{"compound": "rhombohedral PuHBr2", "space_group": "R3m", "method": "r2SCAN+rVV10", "density of states effective mass for electrons [mₑ]": 22, "Nc at 300 K [cm^-3]": 2.6e+21, "gap to the next-higher conduction band in the same spin channel [eV]": 0.00, "energy of the opposite-spin conduction band minimum above the CBM [eV]": 0.01, "hole density-of-states effective mass [mₑ]": 20, "300 K effective density of valence-band states NV [cm^-3]": 2.2e+21}
{"compound": "cubic BaRb6Cl8", "space_group": "Fm-3m", "method": "r2SCAN+rVV10", "density of states effective mass for electrons [mₑ]": 0.45, "Nc at 300 K [cm^-3]": 7.6e+18, "spacing of the two lowest CBs [eV]": 0.68, "hole mass [mₑ]": 14, "hole density-of-states effective mass [mₑ]": 21, "300 K effective density of valence-band states NV [cm^-3]": 2.4e+21}
{"compound": "tetragonal CrNa6Cl8", "space_group": "I4/mmm", "method": "r2SCAN+U", "density of states effective mass for electrons [mₑ]": 4.5, "Nc at 300 K [cm^-3]": 2.4e+20, "gap to the next-higher conduction band in the same spin channel [eV]": 2.54, "energy of the opposite-spin conduction band minimum above the CBM [eV]": 2.01, "hole mass [mₑ]": 9.3, "hole density-of-states effective mass [mₑ]": 4.5}
{"compound": "CaNb2O6", "space_group": "C2/m", "method": "r2SCAN meta-GGA", "density of states effective mass for electrons [mₑ]": 1.9, "Nc at 300 K [cm^-3]": 6.4e+19, "spacing of the two lowest CBs [eV]": 0.40, "hole mass [mₑ]": 1.9, "hole density-of-states effective mass [mₑ]": 3.5, "300 K effective density of valence-band states NV [cm^-3]": 1.6e+20}
{"compound": "monoclinic VSrF7", "space_group": "P21/m", "method": "r2SCAN meta-GGA", "density of states effective mass for electrons [mₑ]": 26, "Nc at 300 K [cm^-3]": 3.4e+21, "spacing of the two lowest CBs [eV]": 0.00, "hole mass [mₑ]": 6.0, "hole density-of-states effective mass [mₑ]": 5.7, "300 K effective density of valence-band states NV [cm^-3]": 3.4e+20}
{"compound": "orthorhombic aluminum vanadate", "space_group": "C2221", "method": "r2SCAN meta-GGA", "density of states effective mass for electrons [mₑ]": 7.1, "Nc at 300 K [cm^-3]": 4.7e+20, "spacing of the two lowest CBs [eV]": 0.00, "hole mass [mₑ]": 2.1, "hole density-of-states effective mass [mₑ]": 12, "300 K effective density of valence-band states NV [cm^-3]": 9.8e+20}
{"compound": "hexagonal GaKSi", "space_group": "P-6m2", "method": "r2SCAN meta-GGA", "density of states effective mass for electrons [mₑ]": 1.4, "Nc at 300 K [cm^-3]": 4.3e+19, "spacing of the two lowest CBs [eV]": 1.53, "hole mass [mₑ]": 0.37, "hole density-of-states effective mass [mₑ]": 1.3, "300 K effective density of valence-band states NV [cm^-3]": 3.8e+19}
{"compound": "hexagonal AgNa5P2", "space_group": "P63/mmc", "method": "r2SCAN meta-GGA", "density of states effective mass for electrons [mₑ]": 1.0, "Nc at 300 K [cm^-3]": 2.6e+19, "spacing of the two lowest CBs [eV]": 0.27, "hole mass [mₑ]": 1.9, "hole density-of-states effective mass [mₑ]": 3.3, "300 K effective density of valence-band states NV [cm^-3]": 1.5e+20}
{"compound": "cubic perovskite potassium tantalate", "method": "r2SCAN meta-GGA", "density of states effective mass for electrons [mₑ]": 1.8, "Nc at 300 K [cm^-3]": 6e+19, "spacing of the two lowest CBs [eV]": 0.00, "hole mass [mₑ]": 2.0, "hole density-of-states effective mass [mₑ]": 7.6, "300 K effective density of valence-band states NV [cm^-3]": 5.3e+20}
{"compound": "monoclinic In3Tl2KBr6", "space_group": "C2/m", "method": "r2SCAN+rVV10", "density of states effective mass for electrons [mₑ]": 1.2, "Nc at 300 K [cm^-3]": 3.2e+19, "spacing of the two lowest CBs [eV]": 0.47, "hole mass [mₑ]": 0.80, "hole density-of-states effective mass [mₑ]": 2.0, "300 K effective density of valence-band states NV [cm^-3]": 7e+19}
{"compound": "K11LiMn4O16", "space_group": "I-42m", "method": "r2SCAN+U", "density of states effective mass for electrons [mₑ]": 19, "Nc at 300 K [cm^-3]": 2.1e+21, "gap to the next-higher conduction band in the same spin channel [eV]": 0.06, "hole mass [mₑ]": 16, "hole density-of-states effective mass [mₑ]": 12, "300 K effective density of valence-band states NV [cm^-3]": 1.1e+21}
{"compound": "hexagonal nickel dioxide", "space_group": "P63/mmc", "method": "r2SCAN+U+rVV10", "density of states effective mass for electrons [mₑ]": 3.7, "Nc at 300 K [cm^-3]": 1.8e+20, "spacing of the two lowest CBs [eV]": 0.17, "hole mass [mₑ]": 2.2, "hole density-of-states effective mass [mₑ]": 7.7, "300 K effective density of valence-band states NV [cm^-3]": 5.3e+20}
{"compound": "monoclinic Ge2SiSe4", "space_group": "P21/c", "method": "r2SCAN+rVV10", "density of states effective mass for electrons [mₑ]": 1.3, "Nc at 300 K [cm^-3]": 3.6e+19, "spacing of the two lowest CBs [eV]": 0.01, "hole mass [mₑ]": 0.76, "hole density-of-states effective mass [mₑ]": 0.77, "300 K effective density of valence-band states NV [cm^-3]": 1.7e+19}
{"compound": "rhombohedral InNaCl3", "space_group": "R3", "method": "r2SCAN+rVV10", "density of states effective mass for electrons [mₑ]": 4.2, "Nc at 300 K [cm^-3]": 2.2e+20, "spacing of the two lowest CBs [eV]": 1.41, "hole mass [mₑ]": 3.9, "hole density-of-states effective mass [mₑ]": 10, "300 K effective density of valence-band states NV [cm^-3]": 8.3e+20}
{"compound": "orthorhombic BiAsS3", "space_group": "Pnma", "method": "r2SCAN+rVV10", "density of states effective mass for electrons [mₑ]": 0.35, "Nc at 300 K [cm^-3]": 5.2e+18, "spacing of the two lowest CBs [eV]": 0.19, "hole mass [mₑ]": 0.55, "hole density-of-states effective mass [mₑ]": 0.60, "300 K effective density of valence-band states NV [cm^-3]": 1.2e+19}
{"compound": "triclinic VSc2MnO6", "space_group": "P1", "method": "r2SCAN+U", "density of states effective mass for electrons [mₑ]": 14, "Nc at 300 K [cm^-3]": 1.3e+21, "gap to the next-higher conduction band in the same spin channel [eV]": 0.06, "hole mass [mₑ]": 6.1, "hole density-of-states effective mass [mₑ]": 11, "300 K effective density of valence-band states NV [cm^-3]": 9.5e+20}
{"compound": "triclinic Mn3FeSn2P6O24", "space_group": "P1", "method": "r2SCAN+U", "density of states effective mass for electrons [mₑ]": 4.7, "Nc at 300 K [cm^-3]": 2.6e+20, "gap to the next-higher conduction band in the same spin channel [eV]": 0.93, "energy of the opposite-spin conduction band minimum above the CBM [eV]": 1.35, "hole mass [mₑ]": 3.5, "hole density-of-states effective mass [mₑ]": 2.4}
{"compound": "monoclinic HfIn2I2Cl4", "space_group": "C2/m", "method": "r2SCAN+rVV10", "density of states effective mass for electrons [mₑ]": 0.85, "Nc at 300 K [cm^-3]": 2e+19, "spacing of the two lowest CBs [eV]": 0.51, "hole mass [mₑ]": 0.63, "hole density-of-states effective mass [mₑ]": 1.4, "300 K effective density of valence-band states NV [cm^-3]": 4.3e+19}
{"compound": "orthorhombic CrFeMg14O16", "space_group": "Pmmm", "method": "r2SCAN+U", "density of states effective mass for electrons [mₑ]": 5.0, "Nc at 300 K [cm^-3]": 2.8e+20, "gap to the next-higher conduction band in the same spin channel [eV]": 0.12, "hole mass [mₑ]": 9.6, "hole density-of-states effective mass [mₑ]": 7.9, "300 K effective density of valence-band states NV [cm^-3]": 5.6e+20}
{"compound": "rhombohedral MgSrAsI", "space_group": "R-3m", "method": "r2SCAN+rVV10", "density of states effective mass for electrons [mₑ]": 1.4, "Nc at 300 K [cm^-3]": 4.3e+19, "spacing of the two lowest CBs [eV]": 0.50, "hole mass [mₑ]": 1.4, "hole density-of-states effective mass [mₑ]": 2.6, "300 K effective density of valence-band states NV [cm^-3]": 1.1e+20}
{"compound": "Li2MgSnCl6", "space_group": "R3", "method": "r2SCAN meta-GGA", "density of states effective mass for electrons [mₑ]": 1.3, "Nc at 300 K [cm^-3]": 3.7e+19, "spacing of the two lowest CBs [eV]": 0.62, "hole mass [mₑ]": 5.2, "hole density-of-states effective mass [mₑ]": 9.9, "300 K effective density of valence-band states NV [cm^-3]": 7.8e+20}
{"compound": "orthorhombic PdSr2O3", "space_group": "Immm", "method": "r2SCAN meta-GGA", "density of states effective mass for electrons [mₑ]": 2.1, "Nc at 300 K [cm^-3]": 7.4e+19, "spacing of the two lowest CBs [eV]": 2.88, "hole mass [mₑ]": 1.8, "hole density-of-states effective mass [mₑ]": 6.4, "300 K effective density of valence-band states NV [cm^-3]": 4.1e+20}
{"compound": "monoclinic ordered Rb0.5Na0.5ZnBr3", "space_group": "C2/c", "method": "r2SCAN+rVV10", "density of states effective mass for electrons [mₑ]": 0.41, "Nc at 300 K [cm^-3]": 6.6e+18, "spacing of the two lowest CBs [eV]": 0.97, "hole mass [mₑ]": 9.9, "hole density-of-states effective mass [mₑ]": 7.9, "300 K effective density of valence-band states NV [cm^-3]": 5.6e+20}
{"compound": "KSrBiCl6", "space_group": "P-31c", "method": "r2SCAN+rVV10", "density of states effective mass for electrons [mₑ]": 3.9, "Nc at 300 K [cm^-3]": 1.9e+20, "spacing of the two lowest CBs [eV]": 0.00, "hole mass [mₑ]": 34, "hole density-of-states effective mass [mₑ]": 22, "300 K effective density of valence-band states NV [cm^-3]": 2.6e+21}
{"compound": "cubic InScCs2I6", "space_group": "Fm-3m", "method": "r2SCAN+rVV10", "density of states effective mass for electrons [mₑ]": 10, "Nc at 300 K [cm^-3]": 8.2e+20, "spacing of the two lowest CBs [eV]": 0.00, "hole mass [mₑ]": 0.58, "hole density-of-states effective mass [mₑ]": 1.3, "300 K effective density of valence-band states NV [cm^-3]": 3.9e+19}
{"compound": "cubic ScRbFr2Cl6", "space_group": "Fm-3m", "method": "r2SCAN+rVV10", "density of states effective mass for electrons [mₑ]": 8.1, "Nc at 300 K [cm^-3]": 5.8e+20, "spacing of the two lowest CBs [eV]": 0.00, "hole mass [mₑ]": 3.8, "hole density-of-states effective mass [mₑ]": 13, "300 K effective density of valence-band states NV [cm^-3]": 1.1e+21}
{"compound": "perovskite-type copper(II) tantalate", "space_group": "Pmmm", "method": "r2SCAN meta-GGA", "density of states effective mass for electrons [mₑ]": 1.2, "Nc at 300 K [cm^-3]": 3.5e+19, "gap to the next-higher conduction band in the same spin channel [eV]": 0.39, "energy of the opposite-spin conduction band minimum above the CBM [eV]": 0.05, "hole mass [mₑ]": 3.2, "hole density-of-states effective mass [mₑ]": 2.6}
{"compound": "NdCrO4", "space_group": "I41/amd", "method": "r2SCAN+U", "density of states effective mass for electrons [mₑ]": 9.7, "Nc at 300 K [cm^-3]": 7.5e+20, "gap to the next-higher conduction band in the same spin channel [eV]": 0.80, "hole mass [mₑ]": 4.9, "hole density-of-states effective mass [mₑ]": 4.3, "300 K effective density of valence-band states NV [cm^-3]": 2.2e+20}
{"compound": "Cs2KNbPo4", "space_group": "I-42m", "method": "r2SCAN+rVV10", "density of states effective mass for electrons [mₑ]": 0.85, "Nc at 300 K [cm^-3]": 2e+19, "spacing of the two lowest CBs [eV]": 0.05, "hole mass [mₑ]": 0.84, "hole density-of-states effective mass [mₑ]": 1.4, "300 K effective density of valence-band states NV [cm^-3]": 4.2e+19}
{"compound": "rhombohedral Y3CeK3Se8", "space_group": "R-3m", "method": "r2SCAN+rVV10", "density of states effective mass for electrons [mₑ]": 30, "Nc at 300 K [cm^-3]": 4.1e+21, "spacing of the two lowest CBs [eV]": 0.17, "hole mass [mₑ]": 1.1, "hole density-of-states effective mass [mₑ]": 2.4, "300 K effective density of valence-band states NV [cm^-3]": 9.4e+19}
{"compound": "TlPaCl6", "space_group": "R-3", "method": "r2SCAN+rVV10", "density of states effective mass for electrons [mₑ]": 40, "Nc at 300 K [cm^-3]": 6.4e+21, "spacing of the two lowest CBs [eV]": 0.25, "hole mass [mₑ]": 3.5, "hole density-of-states effective mass [mₑ]": 5.5, "300 K effective density of valence-band states NV [cm^-3]": 3.3e+20}
{"compound": "orthorhombic tungsten trioxide", "space_group": "Cmcm", "method": "r2SCAN meta-GGA", "density of states effective mass for electrons [mₑ]": 0.92, "Nc at 300 K [cm^-3]": 2.2e+19, "spacing of the two lowest CBs [eV]": 0.10, "hole mass [mₑ]": 1.7, "hole density-of-states effective mass [mₑ]": 6.8, "300 K effective density of valence-band states NV [cm^-3]": 4.5e+20}